When PtPdSe₂S₂ (space group P2₁/c) is calculated with LDA, the computed smallest valence-to-conduction band gap at the same k-point is 0.695 eV. We ran PBE on ScAlIn2N4 (space group P2/m) (+1% biaxial strain in the (001) plane) and found that its strain energy E_s is 2.869 meV per atom and its average in-plane stress (σ_xx + σ_yy)/2 (tensile > 0) is 3.918 GPa. We ran r2SCAN+D4 on 2H-zinc sulphide (from an initial WZ structure) and found that its formation energy is -1.0 eV per atom. Experimentally, ZnS (phase not stated) has a formation enthalpy of -206 kJ/mol (298 K). When a two-dimensional structure of ordered TiS₁.₅Se₀.₅ is calculated with RPBE, the E_vac − E_VBM is 6.3 eV.